Simulation summary

Formula & Symmetry & Theory & Remark & Result \\
\hline
hexagonal Sc3Mg3Rh2 & P-62m & r2SCAN & - & colour CIELAB (L*) 79; colour CIELAB (a*) -1; colour CIELAB (b*) 6; colour CIELAB (C*) 6 \\
hexagonal Y2Ir3Ga & P63/mmc & r2SCAN & - & energy of formation -0.90 eV/atom \\
trigonal TaVMoO6 & P-31c & r²SCAN+U & - & electrons per atom (filled shells, O 2p) 4.9; band centre from the Fermi level (filled shells, O 2p) -4.41 eV \\
tetragonal CaPt3Ge & P4mm & r2SCAN & - & volume 18.5 Å³/atom \\
hexagonal ZrZnIn & P63/mmc & r2SCAN & - & mean Bader charge (Zr) 1.18 e; mean Bader charge (Zn) -0.50 e; mean Bader charge (In) -0.68 e \\
Cu2GeS3 & Imm2 & r2SCAN & - & plasma frequency 0.41 eV; rms Fermi velocity 2.05 ×10⁵ m/s; resistivity times mean free path 663 ×10⁻¹⁶ Ω m²; lowest plasma frequency 0.28 eV; highest plasma frequency 0.58 eV; resistivity times mean free path along best axis 355 ×10⁻¹⁶ Ω m² \\
Sr2Ge3Si & Fmmm & r2SCAN & elastically unstable & elastic constant (C11) 76.8 GPa; elastic constant (C12) 12.8 GPa; elastic constant (C13) 35.7 GPa; elastic constant (C22) 63.5 GPa; elastic constant (C23) 40.1 GPa; elastic constant (C33) 78.7 GPa \\
Zn3(AsO4)2 & C2/c & r2SCAN & - & distance to the next valence band 0.00 eV \\
orthorhombic Fr2AgAs & Cmcm & r²SCAN+rVV10 & - & mean electron mass 0.27 m_e \\
orthorhombic Y12Ni5Ga & Immm & r2SCAN & - & permittivity at 633 nm (ε1) -2.3; permittivity at 633 nm (ε2) 18 \\
SnAs2O4 & P21/c & r2SCAN & - & hole mass (along b) 0.59 m_e; hole mass (along c) 1.1 m_e \\
tetragonal Ce2IrIn8 & P4/mmm & r2SCAN & - & colour CIELAB (L*) 81; colour CIELAB (a*) -1; colour CIELAB (b*) 4; colour CIELAB (C*) 4 \\
tetragonal Nb4CoSi & P4/mcc & r2SCAN & - & states at the Fermi level 0.87 per eV per atom \\
rhombohedral SrY3Al8 & R3m & r2SCAN & - & electrons per atom (filled shells, Y 4d) 2.2; band centre from the Fermi level (filled shells, Y 4d) -1.82 eV; electrons per atom (filled shells, Al 3p) 2.3; band centre from the Fermi level (filled shells, Al 3p) -2.95 eV \\
Tl4MnCl6 & P4/mnc & r²SCAN+U+rVV10 & - & energy of formation -1.30 eV/atom \\
tetragonal MnCuAs & - & r2SCAN & - & electrons per atom (filled shells, As 4p) 4.4; band centre from the Fermi level (filled shells, As 4p) -4.68 eV \\